Computed values

GaInPSb (space group P3m1, trigonal), (11-20) surface, slab thickness = 4.2 Å; SevenNet-0 (machine-learned potential); surface energy σ 0.24 J m⁻²